| Formula | Symmetry | Case | Functional | Result |
|---|---|---|---|---|
| triclinic NaTiSi2O6 | P-1, #2 | T/K = 600 | r²SCAN+U | lattice heat conductivity 3.4 W/(m K); isotope-pure lattice thermal conductivity (LTC) 3.4 W/(m K); polycrystalline lattice thermal conductivity (100 nm grain size) 3.0 W/(m K); thermal diffusivity α (lattice only) 1.0 mm²/s; ρc_v 3.29 MJ/(m³ K); heat-capacity-weighted anharmonic linewidth-to-frequency ratio in percent 3.7 |
| AgIn5Te8 | P-42m | at 600 K | r²SCAN+rVV10 | phonon thermal conductivity along the a axis 1.0 W/(m K); lattice thermal conductivity κl in the b direction 1.0 W/(m K); lattice thermal conductivity along [001] 0.53 W/(m K) |
| rhombohedral VFe4AlSi2 | R-3m, #166 | T/K = 600 | r²SCAN | phonon thermal conductivity along the a axis 25 W/(m K); lattice thermal conductivity κl in the b direction 25 W/(m K); lattice thermal conductivity along [001] 23 W/(m K) |
| rhombohedral ZnMn3O7 | R-3, #148 | T/K = 600 | r²SCAN+U | lattice heat conductivity 12 W/(m K); isotope-pure lattice thermal conductivity (LTC) 12 W/(m K); polycrystalline lattice thermal conductivity (100 nm grain size) 7.0 W/(m K); thermal diffusivity α (lattice only) 3.3 mm²/s; ρc_v 3.51 MJ/(m³ K); heat-capacity-weighted anharmonic linewidth-to-frequency ratio in percent 1.7 |
| orthorhombic SrGa2Te4 | Cccm, #66 | T/K = 300 | r²SCAN+rVV10 | phonon thermal conductivity along the a axis 2.7 W/(m K); lattice thermal conductivity κl in the b direction 1.4 W/(m K); lattice thermal conductivity along [001] 1.4 W/(m K) |
| trigonal Ca2SF2 | P-3m1, #164 | T/K = 600 | r²SCAN | lattice heat conductivity 3.2 W/(m K); isotope-pure lattice thermal conductivity (LTC) 3.2 W/(m K); polycrystalline lattice thermal conductivity (100 nm grain size) 2.8 W/(m K); thermal diffusivity α (lattice only) 1.4 mm²/s; ρc_v 2.33 MJ/(m³ K); heat-capacity-weighted anharmonic linewidth-to-frequency ratio in percent 5.7 |
| monoclinic SrVSi2O6 | C2/c, #15 | T/K = 600 | r²SCAN+U | lattice heat conductivity 3.8 W/(m K); isotope-pure lattice thermal conductivity (LTC) 3.8 W/(m K); polycrystalline lattice thermal conductivity (100 nm grain size) 3.2 W/(m K); thermal diffusivity α (lattice only) 1.2 mm²/s; ρc_v 3.08 MJ/(m³ K); heat-capacity-weighted anharmonic linewidth-to-frequency ratio in percent 2.6 |
| monoclinic KMgTiCl6 | C2/c, #15 | T/K = 300 | r²SCAN+U+rVV10 | lattice heat conductivity 1.0 W/(m K); isotope-pure lattice thermal conductivity (LTC) 1.0 W/(m K); polycrystalline lattice thermal conductivity (100 nm grain size) 0.94 W/(m K); thermal diffusivity α (lattice only) 0.72 mm²/s; ρc_v 1.45 MJ/(m³ K); heat-capacity-weighted anharmonic linewidth-to-frequency ratio in percent 6.4 |